First-principles data

beta-SiC, Zn_Si center, 3C polytype, charge 0, spin 1, about C3v symmetry, nucleus: Si with 4 C at 1.87 to 1.90 Å, 1.87 Å from the atom with the most spin, mean of 6 alike
functional: HSE06 hybrid DFT
remark: the isotropic part lacks core polarization
smallest-magnitude principal value of the ²⁹Si hyperfine tensor: 8.20 MHz
²⁹Si A-tensor principal component of second-largest magnitude: 10.2 MHz
largest-magnitude principal component of A(²⁹Si): 10.8 MHz

α-cristobalite SiO₂(101) surface with 4.9 single silanol groups per nm², band of the Si-O stretch of O bonded to Hf and Si (mixed with the Hf-O stretch of O bonded to Hf and Si; one mode per cell) at the reacting site before the step Hf-O-H* + InMe3 → Hf-O-InMe2* + CH4 (earlier: HfCl4 binds at O-H and loses Cl as HCl, then H2O replaces the grafted group's Cl with OH, releasing HCl (three times)), 1.6 nm² supercell
functional: GGA-PBEsol
remark: not checked against measurements; rough, from few k-points
sum of the two in-plane components of the infrared intensity per cell: 33 km/mol

the aqueous cleavage of the Si-O bond of Si(OH)3-OSi(OH)3 (a cluster model of SiO2) by H3PO4, no further explicit waters, etchant at 1 mol/L, associative path
functional: LC-ωPBE-D3(BJ)/SMD//B3LYP-D4
remark: this method missed its lab check
relative Gibbs energy of the pre-reactive complex (25 °C, separated reactants as zero): -4.9 kJ mol⁻¹
ΔG at 25 °C from the separated reactants to the first transition state (Si–O bond formation with hydrogen transfer): 72.7 kJ mol⁻¹
free energy of the adduct intermediate relative to the isolated reactants at 25 °C: 65.0 kJ mol⁻¹
Gibbs free energy of the product complex relative to the separated reactants at 25 °C: 17.6 kJ mol⁻¹

an Al vacancy near the interface of Al2O3 on Al0.25Ga0.75N(0001), 6.0 Å into the Al0.25Ga0.75N from interface 1, the Ga face, (0001), of Al0.25Ga0.75N against Al2O3, at a site bonded to 4 N
functional: HSE06 hybrid DFT
remark: one site in one model; this method missed its lab check
Fermi contact coupling of 14N at the atom carrying the most spin, charge state 0: 11.6 MHz

bare Co(0001) surface, surface Co atom (bonded to 9 Co, and to O and C of the adsorbate; level with the adsorbate-free surface's top heavy atom; one of 2 alike) beside the adsorbed product of the step Mo(CO)6 → Mo(CO)5* + CO*, θ = 1.19 nm⁻²
functional: r2SCAN ΔSCF on r2SCAN+rVV10 geometries
remark: its lab check passed, but had no case like this; its calibration, in a metal, may not carry over; the product may have lower forms; about the mean of a spin-split line
Co 2p3/2 core-level binding energy (CLBE, Fermi-level reference, aligned to one measured peak): 778.38 eV

the transition state of the gas-phase protolysis NbH3Cp2 + HI → NbH3CpI + CpH, singlet path, step 2 of 2
functional: ωB97X-D3(BJ)
d(H–C) for the bond formed by the reaction: 1.12 Å
Mayer bond order of the H–C bond formed in the reaction: 0.82

rutile TiO2 with 1 Dy for Ti and 1 interstitial H in 16 formula units, lowest arrangement found, stress-free, space group P1, the ideal rutile cell's axes a ≤ b
functional: PBEsol on r2SCAN+rVV10 geometries
remark: not checked against measurements; the rutile cell can't hold a distortion that may lower it
average BEC of O along a: -2.96 e
average Born dynamical charge of O along b: -2.99 e
mean Z*cc(O): -3.58 e
average BEC of H along a: 0.80 e
average Born dynamical charge of H along b: 0.54 e
mean Z*cc(H): 0.43 e

ScAl (space group Pm-3m), iron diffusing by the vacancy mechanism, substitutional on the Al site, paired with V_Al
functional: r2SCAN meta-GGA
Bader charge of Fe in the lowest-energy configuration: -1.72 e
magnetic moment of Fe in the lowest-energy state: 2.01 μ_B
defect relaxation volume in the ground state: -8.8 Å³
minimum Fe-Sc distance in the ground state: 2.77 Å
minimum Fe-Al distance in the ground state: 3.15 Å

amorphous ternary oxide containing indium and zinc in a mole ratio of 1 to 1, Zn atom (bonded to 4 O at 1.91 to 2.30 Å), melt-quench model no. 5, without defects
functional: r2SCAN with semicore states
remark: such values missed their lab check; a learned potential made the glass
⁶⁷Zn quadrupolar coupling constant C_Q: 37.3 MHz

Re (space group P6₃/mmc), substrate-free layer, 2.23 nm thick, parallel to the (0001) plane, at 300 K, for charge transport in the [1-100] direction in a slab of 10 atomic planes
functional: PBEsol + non-self-consistent spin-orbit coupling on rescaled r2SCAN geometries
remark: not checked against measurements
width-normalized ballistic conductance: 29.0 G₀/nm
Sharvin conductance per unit cross section GSh/A: 1.01 ×10¹⁵ S/m²
Sharvin conductance per unit area relative to the bulk value: 1.04
conductivity relative to bulk at the same constant relaxation time: 1.02

bare Rh(111) surface, C atom (bonded to H, 2 C and Pt) of intact adsorbed Pt(MeCp)Me3, θ = 1.01 nm⁻²
functional: RPBE ΔSCF on r2SCAN+rVV10 geometries
remark: its lab check passed, but had no case like this; partly dissociated, with a bond stretched by over 18%
C 1s core-level binding energy (CLBE, Fermi-level reference, aligned to one measured peak): 283.48 eV

monoclinic As₂Se₃, Ca_As center, occupying 4e with 3 Se neighbours at an average 2.42 Å
functional: DD-RSH-CAM
remark: a charge may not be stable; this method missed its lab check
charge-state transition level (+3/+1) referenced to the VBM: 0.18 eV
charge-state transition level (+3/+1) under the CBM: 1.98 eV

amorphous ternary oxide containing gallium and zinc in a mole ratio of 2 to 1, O atom (bonded to 2 Ga and 1 Zn; to 2 Ga and 2 Zn without the defect; 2.68 Å from the defect) at an O vacancy holding one H (charge +1; as H on metal; the missing O was bonded to 2 Ga and 2 Zn; nearest metals Ga at 2.2 Å, Zn at 2.4 Å, Ga at 2.4 Å, Zn at 2.6 Å and Ga at 3.5 Å)
functional: HSE06 on r2SCAN geometries
remark: such values missed their lab check; a learned potential made the glass
oxygen-17 quadrupolar coupling C_Q: 5.23 MHz

clean NiAl(110) surface, ordered monolayer of the phosphonic acid C10H6F17O3P (R-PO(OH)2 → RPO3H* + ½ H2, R = 1H,1H,2H,2H-perfluorodecyl), 2.89 molecules/nm², 1 per cell
functional: rev-vdW-DF2
remark: this kind of calculation missed its lab check; such tilts were far too large
cant angle of the chains from the surface normal: 49 °

bixbyite In₂O₃, Ir_In center, charge +2, spin 1, on the In site with 6 O at a mean 2.18 Å, about Ci symmetry, nucleus: Ir with 6 O at 1.90 to 2.02 Å, part of the defect and with the most spin
functional: PBEsol on HSE06 geometries
remark: transition-metal guests' couplings missed their lab check; the orbital term is left out, and may be large; the isotropic part lacks core polarization
anisotropic ¹⁹³Ir hyperfine constant b (A∥ = a + 2b): 9.06 MHz

(0001)-oriented wurtzite-type Al₀.₆₇Sc₀.₃₃N between Co(0001) electrodes at zero bias, 8 cation planes thick, ordered alloy with zigzag chains of the rarer cation, hcp Co strained to fit the film, abrupt single-domain model, planes counted from the interface that the polarization points away from
functional: r2SCAN+rVV10
remark: not checked against measurements; an electrode reconstructed
layer-resolved density of states at EF for cation layer 7: 0.0072 per eV per cation
layer-resolved density of states at EF for cation layer 8: 0.027 per eV per cation